Calculated properties

[HSE06+D3(BJ)] Bi4Sb2S3 (P-3m1): heat of formation = -0.19 eV atom⁻¹
[PBEsol] Hf2 Nb1 S12 V5 (P1, triclinic), +3.6% equibiaxial strain in (001), other strain components zero: elastic strain energy = 22.03 meV/atom, mean in-plane stress σ_∥ (positive = tensile) = 4.671 GPa
[r2SCAN] Cd4 S5 Te2 Zn3 (R3m, rhombohedral), 3 GPa: atomic volume = 24.1 Å^3/atom
[LDA] ordered Ba₀.₇₅Ca₀.₂₅Te (Cmmm, orthorhombic): calculated band-gap energy = 1.21 eV
[r2SCAN+D3(BJ)] Sr2Na2AsPO8 (Amm2): calculated band-gap energy = 4.40 eV
[r2SCAN+D3(BJ)-ATM] Cd2Hg3STe4 (Cm): heat of formation = -0.33 eV atom⁻¹
[r2SCAN+D3(BJ)] tetragonal antiperovskite Li₂HOCl (remark: doubtful): unit-cell edge length c = 3.691 angstrom
[AM05] RuNiCuAl2 (I4mm): average DOS within approximately ±0.2 eV of the Fermi level = 0.441 states/eV per atom
[B3LYP] Br2 Ca1 H4 Se2 (C2/m, monoclinic): lowest optical-branch frequency at the BZ center (negative for an imaginary mode) = -289.9 1/cm
[HSE06] Ge1 Se5 Zn4 (I4, tetragonal): atomic volume = 20.8 Å^3/atom
[GW (G0W0 from HSE06)] Br1 Cl4 I1 Rb2 S1 (I4mm, tetragonal): calculated band-gap energy = 3.31 eV
[rVV10] Mo2 Pt1 Re1 S8 (P-6m2, hexagonal): average DOS within approximately ±0.4 eV of the Fermi level = 0.480 states/eV per atom, spin polarization near E_F = 8.72 %, modulus of rigidity (Hill average) = 21.72 GPa, Hill Young's modulus E_H = 56.79 GPa, elastic tensor component C11 = 125.2 GPa, elastic tensor component C12 = 64.82 GPa
[optB88-vdW] Al2 Cu1 Pt1 (Pmmm, orthorhombic): average DOS within approximately ±0.2 eV of the Fermi level = 0.295 states/eV per atom, mean Fermi speed = 8.046 10⁵ m/s
[PBEsol] Cd1 S2 Te1 Zn2 (P3m1, trigonal): modulus of rigidity (Hill average) = 23.70 GPa, Hill Young's modulus E_H = 62.88 GPa, elastic tensor component C11 = 96.77 GPa, elastic tensor component C12 = 42.76 GPa, elastic tensor component C13 = 39.01 GPa
[PBEsol] Ba3La (P4/mmm): atomic volume = 50.0 Å^3/atom
[SOGGA] Cd1 N2 Si1 (I-42d, tetragonal): total (electronic + ionic) dielectric constant = 11.1
[r2SCAN+D3(BJ)] Ba2 Cu1 Zn1 (R3m, rhombohedral): calculated band-gap energy = 0.00 eV
[MACE-MPA-0+D3(BJ) (machine-learned potential)] Ag1 Ba1 Bi1 Se3 (P2₁/m, monoclinic): atomic volume = 28.4 Å^3/atom
[r2SCAN] La1 O2 Rb1 (P6₃/mmc, hexagonal), using the KLaO₂ cell parameters: lowest optical-branch frequency at the BZ center (negative for an imaginary mode) = 45.06 1/cm, mean electronic dielectric constant ε_∞ = 3.624, long-wavelength index of refraction (isotropic average) = 1.904, birefringence (n_e − n_o) = -0.151
[PBEsol] Ti2Zn (P63/mmc): elastic tensor component C33 = 220.6 GPa, elastic tensor component C44 = 56.45 GPa, intraband plasma frequency ω_p (isotropic average) = 3.544 eV, ab-plane unscreened plasma frequency = 2.955 eV, ω_p ∥ c = 4.496 eV, ρ_0λ averaged over transport directions = 8.836 10⁻¹⁶ Ω m²
[HSE06] LiAgB2O4 (I-4): heat of formation = -1.88 eV atom⁻¹
[r2SCAN] Ag1 Pd1 Sc2 (Fm-3m, cubic) (remark: without LO-TO splitting): highest optical phonon frequency at Γ = 229 1/cm
[LDA] Bi1 F5 K2 O1 (I4mm, tetragonal) (remark: doubtful: it includes the strain energy of another functional's geometry): heat of formation = -2.29 eV atom⁻¹
[PBEsol] Ti1 W3 (Immm, orthorhombic): atomic volume = 15.6 Å^3/atom
[HSE06] MoNiCu (I4mm) (remark: without LO-TO splitting): highest optical phonon frequency at Γ = 252 1/cm
[PBEsol] Cu3 Mo2 Ni1 (P-6m2, hexagonal): average DOS within approximately ±0.2 eV of the Fermi level = 0.785 states/eV per atom, modulus of rigidity (Hill average) = 46.21 GPa, Hill Young's modulus E_H = 129.0 GPa, elastic tensor component C11 = 283.9 GPa, elastic tensor component C12 = 240.8 GPa, elastic tensor component C13 = 117.7 GPa
[HSE06] Al1 B3 Ga1 N5 (R3m, rhombohedral), +1.5% (0001) biaxial strain: calculated smallest direct gap = 5.037 eV, elastic strain energy = 6.976 meV/atom, mean in-plane stress σ_∥ (positive = tensile) = 9.305 GPa
[r2SCAN] S3 Se4 Sn8 Te1 (R3m, rhombohedral): density ρ = 5.636 g/cm³, average nearest-neighbor distance ⟨d_NN⟩ = 2.856 angstrom, lattice parameter along the a axis = 4.213 angstrom, unit-cell edge length c = 85.62 angstrom, average Sn-site bond length (first coordination sphere) = 3.000 angstrom
[MACE-MPA-0+D3(BJ) (machine-learned potential)] Ba3SrO8 (Immm): atomic volume = 16.5 Å^3/atom
[MS1] Na1 P2 Rb1 Zn2 (P4mm, tetragonal) (remark: doubtful): harmonic mean of the directional hole effective masses = 0.512 mₑ
[PET-MAD-S 1.6 (machine-learned potential)] In5 N3 P2 (R3m, rhombohedral): heat of formation = -0.06 eV atom⁻¹
[MACE-MPA-0 (machine-learned potential)] Al3 Pt1 Ta2 (R-3m, rhombohedral): heat of formation = -0.57 eV atom⁻¹